First-principles data

Sr on the Ge site in ordered Ge0.25Si0.75 [P-4m2] (alloy with ordered site occupancies) was studied in DFT-HSE06, where its d_NN(Sr–Si) at q = +1 equals 2.93 angstrom, its displacement of Sr from the lattice site in charge state +1 equals 1.11 angstrom, its d_NN(Sr–Si) at q = 0 equals 2.96 angstrom, its displacement of Sr from the lattice site in charge state 0 equals 1.09 angstrom, its d_NN(Sr–Si) at q = -1 equals 2.99 angstrom and its displacement of Sr from the lattice site in charge state -1 equals 1.07 angstrom.